Simulation summary

brucite-type Fe(OH)₂, transition: Néel | r²SCAN+U+rVV10 fit to orders | mean-field T_N from exchange constants fitted to magnetic orderings: 30 K | Curie-Weiss temperature from energy mapping: 23 K | magnon band width W_mag (fit to spin configurations): 6 meV | magnon speed from a fit to the energies of magnetic configurations: 0.40 km s⁻¹ [lab value: Curie-Weiss temperature 30 K (powder)]